First-principles data

HSE06 gives an H interstitial near the Al2O3/In0.5Ga0.5As(110) interface (0.1 Å into the In0.5Ga0.5As from interface 2, the lower (110) face of In0.5Ga0.5As against Al2O3, bonded to 1 As at charge +1, bonded to 1 Ga at charge -1) (remark: one site in one model; shallow levels aren't counted; its depth differs with its charge) a stable charge across the gap of In0.5Ga0.5As of 1 e.